[r2SCAN] Pb3HfNb2O9 (Cmmm): mean atomic volume = 13.6 Å3/atom
[r2SCAN] ZrMoN₂ (zirconium molybdenum nitride) (P-3m1, #164): mean atomic volume = 11.1 Å3/atom
[CHGNet 0.3.0 (machine-learned potential)] MgNbO₃ (magnesium niobium oxide) (Pm-3m, #221): mean atomic volume = 13.1 Å3/atom
[PBE] Hf4PdCd (C2/m): mean atomic volume = 20.8 Å3/atom